MoSe₂ (molybdenum diselenide), isolated sheet by LDA -> lowest optical phonon at the zone centre (negative if imaginary) 170.8 cm⁻¹
L10 NiFe (P4/mmm, No. 123), uniaxial strain ∥ [100]: +1% by EAM (force field) -> energy relative to the unstrained cell 0.695 meV/atom, uniaxial stress, positive in tension 2.086 GPa
BAl2Sb3 (P3m1) by PBEsol (remark: doubtful) -> density of states within about 0.2 eV of the Fermi level 0.035 states/eV per atom
HfSiC₂ (P3m1, No. 156), uniaxial strain ∥ [0001]: +2% by PBEsol (remark: doubtful) -> electron effective mass 0.37 m_e
Zn₂PdAl (F4̄3m, No. 216) by PBEsol -> density 7.796 g/cm³, mean distance to the nearest neighbour 2.634 Å, lattice constant a 6.083 Å, mean distance from the Zn site to its 8 nearest neighbours 2.634 Å
Ti₂YScO₆ (P3m1, No. 156), pressurized to 6 GPa by PBEsol -> magnetic moment 0.19 μB/atom
Mn2Fe2PtNi5 (P4mm), -1% uniaxial strain along [001] by PBE -> magnetic moment 1.60 μB/atom
HfPtSe₃Te, isolated sheet, biaxial strain ε_∥ = +1.6% by PBEsol -> mean distance to the nearest neighbour 2.577 Å, height between the outermost atoms 3.670 Å, shortest distance from Se to its first shell of neighbours 2.521 Å, longest distance from Se to its first shell of neighbours 2.745 Å